DFT results

Fe₄TaHf (F4̄3m), Nb dopant on a Ta site, x_Nb = 25%
functional: DFT (PBEsol)
DOS near E_F (about ±0.4 eV): 1.092 states/eV per atom
spin polarization around the Fermi energy: -18.29 %
net spin magnetization integrated over the cell: 23.29 μB
max. atomic spin moment m_s: 1.659 μB